First-principles data

Within r²SCAN, the O-site Cl dopant in amorphous InGaZnO (In/Ga/Zn = 2/3/1) (remark: a learned potential made the glass; not checked against measurements; the sites that gave a value needn't be typical) is found to have a SD over sites of the energy of incorporation from ½Cl2 into an existing oxygen vacancy (charge +2 before, +1 after, Fermi level at the conduction band edge) of 0.47 eV.
Within HISS, the O-site Cl dopant in amorphous InGaZnO (In/Ga/Zn = 1/1/2) (remark: a learned potential made the glass; not checked against measurements; the sites that gave a value needn't be typical) is found to have a SD over sites of the energy of incorporation from ½Cl2 into an existing oxygen vacancy (charge 0 before, +1 after, Fermi level at the conduction band edge) of 0.39 eV.
Within r²SCAN, F on O's site in amorphous In-Ga oxide (In:Ga = 1:5) (remark: a learned potential made the glass; not checked against measurements) is found to have a SD over sites of the energy of incorporation from ½F2 into an existing oxygen vacancy (charge +2 before, +1 after, Fermi level at the conduction band edge) of 0.74 eV.